Calculated properties

LDA (VWN) predicts that Li6BiSb [P4/mmm] (remark: doubtful: it includes the strain energy of another functional's geometry) has a formation energy referenced to the Fm$\bar{3}$m phases of Li$_3$Sb and Li$_3$Bi of 1.011 meV/atom.